First-principles data

Within r2SCAN, Zr5Ru6Sb (space group Immm) is found to have an unscreened Drude plasma frequency ħω_p of 2.77 eV, a lowest of the three principal unscreened plasma energies of 2.13 eV, a lowest plasmon energy ħω_pl of 13.65 eV, a solar absorptance of an opaque sample of 47 %, a visible light transmittance of a 10 nm film of 19 % and a spectral extent of optical hyperbolicity of 0.00 eV.